First-principles data

According to r2SCAN meta-GGA, the Ti_Ru-N_i pair in Ru in #194 (96-site supercell, pair separation 1.98 Å, 4 common host neighbors, N coordinated by 5 Ru) (remark: not checked against measurements) has an Eb (positive if bound) of 0.937 eV. At the r2SCAN meta-GGA level, the Co-S complex formed by replacing two Cu atoms with one Co and one S in Cu in #225 (supercell size: 108 sites) (remark: this method missed its lab check on indium's pairs in Cu and Ag; a lower filling of the d orbitals may be missing) shows an E_bind for the most energetically favourable geometry found (positive if bound) of 0.027 eV. At the RPBE on rescaled r2SCAN geometries level, the defect complex of Mn_Al with off-centre O_Ni in NiAl in #221 (CsCl prototype, 108 sites in the supercell, d = 3.24 Å, site distance 2.48 Å, common host neighbours: 1, 4 Al + 1 Ni around O) (remark: not checked against measurements; may include binding to the vacancy beside O) shows an Eb (positive if bound) of 0.001 eV. At the r2SCAN+rVV10 level, single Br atom on free-standing 1L h-BN with a four-atom vacancy of one N plus its three first neighbours (remark: barely checked against measurements) shows an energy released on binding the free atom at its most stable site of 3.25 eV. At the RPBE on rescaled r2SCAN geometries level, the C-F pair (interstitial C and F off-centre on a vacant Ir site) in Ir in Fm-3m (108-site supercell, 2.44 Å apart, sharing no host neighbours, C beside 5 Ir, F beside 3 Ir) (remark: not checked against measurements; may include binding to the vacancy beside F; the interaction reaches far, so further shells and periodic images may matter) shows an Eb (positive if bound) of 0.961 eV. According to RPBE on rescaled r2SCAN geometries, the interstitial-substitutional H-P pair (P on the Mo site) in Mo in #229 (108-site supercell, pair separation 3.63 Å, 1 common host neighbor, H coordinated by 4 Mo) (remark: not checked against measurements) has an Eb (positive if bound) of 0.022 eV. According to RPBE on rescaled r2SCAN geometries, a pair of substitutional manganese atoms on the Al sublattice of RuAl in #221 (isostructural with CsCl, 108 atomic sites per supercell) (remark: not checked against measurements; the lone Mn would take another site where the host is poor in Ru) has an E_bind for the most energetically favourable geometry found (positive if bound) of 0.002 eV. According to RPBE on rescaled r2SCAN geometries, the Mn_Cu-N_i pair in CuAl2 in #140 (θ phase, 96-atom host supercell) (remark: not checked against measurements; the functionals find different magnetic states; may not be converged with the k-mesh) has an E_bind for the most energetically favourable geometry found (positive if bound) of 0.040 eV. According to HSE06-D3(BJ) on r2SCAN+rVV10 geometries, one C atom on free-standing monolayer h-BN with a four-atom hole (one N and its three neighbours) whose 6 rim atoms are replaced by O (remark: barely checked against measurements; the atom pulls one of the sheet's from its place) has an energy released on binding the free atom at its most stable site of 3.70 eV and a deepest-site energy with respect to the adsorbed atom on the undefected layer of -2.70 eV. According to PBEsol on rescaled r2SCAN geometries, the Ti-Ti pair (Ti on Rh's site) in Rh in Fm-3m (108-site supercell, 4.67 Å apart, on lattice sites 4.66 Å apart, sharing 2 host neighbours) (remark: the same calculation in r2SCAN missed its lab check on indium's pairs in Cu and Ag; the interaction reaches far, so further shells and periodic images may matter) has an Eb (positive if bound) of -0.078 eV. According to HSE06-D3(BJ) on r2SCAN+rVV10 geometries, one Cl guest atom on free-standing monolayer 1H-WSe2 with a top-and-bottom pair of V_Se (closest possible) (remark: barely checked against measurements) has an energy released on binding the free atom at its most stable site of 3.58 eV, a deepest-site energy with respect to half a Cl2 molecule of -2.26 eV and a deepest-site energy with respect to the adsorbed atom on the undefected layer of -2.65 eV. According to r2SCAN+rVV10, one calcium atom on an unsupported GaS monolayer with one sulfur vacancy on the upper side (remark: this method missed its lab check; a lower state that displaces an atom of the sheet isn't counted) has a depth of the deepest binding site below the free-atom energy (positive if bound) of 3.01 eV, an E_f at the lowest-energy site (μ_Ca = bulk Ca) of -0.77 eV and an energy change from an adatom on the pristine sheet to the most stable site of -1.20 eV. According to RPBE-D3(0) on r2SCAN+rVV10 geometries, one Si atom on free-standing graphene with a single C vacancy whose 3 rim atoms are replaced by N (remark: barely checked against measurements) has an energy released on binding the free atom at its most stable site of 6.03 eV and a deepest-site energy with respect to the adsorbed atom on the undefected layer of -5.60 eV. According to r2SCAN+rVV10, one Ca atom on free-standing monolayer 1T-HfSe2 with two Se vacancies, one in each face and as close as they can be (remark: this method missed its lab check; the empty opening is metastable) has a depth of the deepest binding site below the free-atom energy (positive if bound) of 3.14 eV, an E_f at the lowest-energy site (μ_Ca = bulk Ca) of -0.90 eV and an energy change from an adatom on the pristine sheet to the most stable site of 0.32 eV. At the RPBE on rescaled r2SCAN geometries level, the Ti-F complex (substitutional Ti and off-center substitutional F on two Al sites) in Al in #225 (supercell size: 108 sites) (remark: the same calculation in r2SCAN missed its lab check on indium's pairs in Cu and Ag; may include binding to the vacancy beside F; the interaction reaches far, so further shells and periodic images may matter; may not be converged with the k-mesh) shows an E_bind for the most energetically favourable geometry found (positive if bound) of 0.087 eV. According to rev-vdW-DF2 on r2SCAN+rVV10 geometries, single W atom on freestanding pristine monolayer 1T-PtSe2 (remark: the same calculation in r2SCAN+rVV10 missed its lab check; may not be converged; at its deepest site the atom has taken the place of one Pt, which it pushed off) has a depth of the deepest binding site below the free-atom energy (positive if bound) of 6.01 eV.